Calculated properties

Formula, Space group, System, Method, Remark, Result
RhIn2, "Cmc2_1, No. 36", -, DFT-r2SCAN, -, lattice parameter a 3.037 Å; cell length b 13.12 Å; c-axis lattice parameter 6.659 Å; D_calc 8.322 g/cm3; average nearest-neighbour interatomic distance 2.669 Å; shortest In–neighbor distance in the first coordination shell 2.654 Å
CuHg2AlTe4, "Cm, No. 8", -, DFT-r2SCAN, -, average distance from the Al site to its 4 nearest neighbors 2.692 Å
LiIrS2, "P-3m1, No. 164", -, DFT-PBEsol, doubtful, "relative permittivity ε_r (electronic contribution, averaged over directions) 12.20; polarization-averaged long-wavelength refractive index 3.492"
BaZnGe, "P6_3/mmc, No. 194", +0.8% isotropic strain within the (0001) plane, rMGGAC, -, N(E) within ~0.2 eV of E_F 0.149 states/eV per atom